We ran r2SCAN on RbNaSiO3 [P21] (remark: without LO-TO splitting) and found that its highest Γ-point phonon frequency is 1027 cm^-1. When ErSc3O6 [Cc] is calculated with PBEsol (remark: without LO-TO splitting), the highest Γ-point phonon frequency is 647 cm^-1.